We ran MACE-MPA-0 (machine-learned potential) on MnNiO8Se2 in P-3m1 (remark: not the ground state) and found that its lowest optical phonon frequency at Γ (imaginary shown as negative) is 27.70 cm-1. When Al3BiTe2 in I4/mmm is calculated with DFT (PBEsol), the D(E) averaged from about 0.2 eV below to about 0.2 eV above EF is 0.320 states/eV per atom. We ran r2SCAN meta-GGA on C2FeSc2 in C2/m and found that its ΔEf is -0.5 eV atom⁻¹. When lithium indate in R-3m is calculated with optPBE-vdW (remark: doubtful), the reciprocal of the direction-averaged inverse hole effective mass is 1.889 m0. When AgScSrTe3 in P2_1/m is calculated with MACE-MPA-0+D3(BJ) (machine-learned potential) (remark: doubtful: it relaxed to a cell whose proportions differ from the given one's by over 8%), the bulk modulus B0 is 40 GPa. We ran MACE-MPA-0 (machine-learned potential) on Zn5CdSnO8 in Immm and found that its cell volume per atom is 12 Å^3/atom. We ran r2SCAN meta-GGA on FNb2O7Sb in Cmmm (+3% biaxial strain in the (001) plane, other dimensions held) and found that its electron effective mass is 0.30 m0. When SiGeO4 in P21/c is calculated with SCAN, the reciprocal of the direction-averaged inverse hole effective mass is 1.285 m0. When Cu2TiSeTe2 in Cmc21 (-1.5% uniaxial strain along [010]) is calculated with r2SCAN meta-GGA, the lattice constant a is 12.82 Å, the lattice constant b is 6.348 Å, the unit-cell edge length c is 6.307 Å, the density is 6.591 g/cc, the average nearest-neighbour interatomic distance is 2.461 Å and the minimum first-shell distance around Te is 2.632 Å. We ran DFT (PBEsol) on GeLi2S4Sn in Cm and found that its cell volume per atom is 20 Å^3/atom. When CGe13 in I-4m2 is calculated with r2SCAN meta-GGA, the lattice constant a is 3.906 Å, the unit-cell edge length c is 38.78 Å, the density is 5.367 g/cc and the average nearest-neighbour interatomic distance is 2.380 Å. When Mg4S7SeZn4 in P3m1 is calculated with DFT (PBEsol), the lowest optical phonon frequency at Γ (imaginary shown as negative) is 26.73 cm-1. We ran HSE06 hybrid DFT on GaLa2NiO6 in C2/m (spins alternating (001) planes) and found that its total magnetic moment per atom is 0.0 μB per atom. When ScNiCr2O6 in R3 (-2.4% uniaxial strain along [11-20]) is calculated with r2SCAN meta-GGA, the unit-cell edge length c is 13.63 Å, the density is 5.080 g/cc, the average nearest-neighbour interatomic distance is 1.933 Å, the minimum first-shell distance around Sc is 2.014 Å, the maximum first-shell Sc–neighbour separation r_max is 2.261 Å and the avg. transverse strain εT is 0.898 %. We ran SevenNet-l3i5 (machine-learned potential) on CsTlRuH6 in F-43m and found that its ΔEf is 0.0 eV atom⁻¹. We ran r2SCAN meta-GGA on Cd3GaSn4Sr2 in P-4m2 (remark: doubtful) and found that its D(E) averaged from about 0.2 eV below to about 0.2 eV above EF is 0.229 states/eV per atom. We ran r2SCAN meta-GGA on CdSSeZn in R3m (remark: doubtful: it includes the strain energy of another functional's geometry) and found that its ΔEf is -0.8 eV atom⁻¹. When Pd3Al in Fm-3m is calculated with HSE06 hybrid DFT, the calculated Eg is 0.0 eV. When BaCu2S4Ti in I222 (at 3 GPa) is calculated with N12, the reciprocal of the direction-averaged inverse hole effective mass is 0.390 m0. We ran r2SCAN+SOC on CIn2Ta2 in R-3m and found that its ΔEf is -0.4 eV atom⁻¹. When Zr3Au3Zn3Al2Ga in P-1 is calculated with r2SCAN meta-GGA, the ΔEf is -0.5 eV atom⁻¹. When AlAs4In6Sb3 in R3m is calculated with HSE06 hybrid DFT (remark: doubtful: it includes the strain energy of another functional's geometry), the ΔEf is -0.1 eV atom⁻¹. When caesium bromide in Pm-3m (on the lattice of TlBr) is calculated with GLLB-SC, the calculated minimum direct band gap is 7.789 eV. Experimentally, unstrained CsBr (CsCl type, Pm-3m) has a band gap of 7.3 eV (mostly low-temperature values). When Ge4LuTiZr4 in P4/m is calculated with r2SCAN meta-GGA, the second-order elastic constant C33 is 195.9 GPa, the second-order elastic constant C44 is 95.83 GPa, the Hill-averaged Poisson ratio is 0.236, the polycrystalline longitudinal sound velocity is 5.463 km s⁻¹, the transverse wave speed cT in a polycrystalline solid is 3.210 km s⁻¹ and the Debye temperature from elastic constants is 394.5 K. We ran HSE06 hybrid DFT on Cu7Sb in Fm-3m (remark: doubtful: it includes the strain energy of another functional's geometry) and found that its ΔEf is 0.0 eV atom⁻¹. When CoCu4Ni3 in P4mm is calculated with MACE-MPA-0 (machine-learned potential), the G_VRH is 70.16 GPa, the Young's modulus E in the Hill approximation is 183.6 GPa, the second-order elastic constant C11 is 210.8 GPa, the second-order elastic constant C12 is 139.7 GPa, the second-order elastic constant C13 is 129.4 GPa and the second-order elastic constant C33 is 217.7 GPa. When GeSi3TiZr in C2 (+3.6% uniaxial strain along [001], other dimensions held) is calculated with r2SCAN meta-GGA, the average nearest-neighbour interatomic distance is 2.667 Å, the minimum first-shell distance around Ge is 2.634 Å and the maximum first-shell Ge–neighbour separation r_max is 3.442 Å. We ran HSE06 hybrid DFT on CrNiSb2 in P6_3/mmc (remark: not the ground state) and found that its cell volume per atom is 20 Å^3/atom. We ran r2SCAN meta-GGA on AsSbY2 in P3m1 and found that its lattice constant a is 4.220 Å, its unit-cell edge length c is 14.35 Å, its density is 5.622 g/cc, its average nearest-neighbour interatomic distance is 2.998 Å, its minimum first-shell distance around As is 2.924 Å and its maximum first-shell As–neighbour separation r_max is 3.010 Å. When Fe4GaN2Zn in P-6m2 is calculated with PET-OMat-S (machine-learned potential) (remark: doubtful: it relaxed to a cell whose proportions differ from the given one's by over 8%), the cell volume per atom is 11 Å^3/atom. We ran rVV10 on C5H4N2S2 in P21/m and found that its ΔEf is 0.0 eV atom⁻¹. When GeSe2Sn in P4/mmm is calculated with r2SCAN meta-GGA, the G_VRH is 37.63 GPa, the Young's modulus E in the Hill approximation is 92.58 GPa, the second-order elastic constant C11 is 105.5 GPa, the second-order elastic constant C12 is 55.64 GPa, the second-order elastic constant C13 is 10.58 GPa and the second-order elastic constant C33 is 149.7 GPa.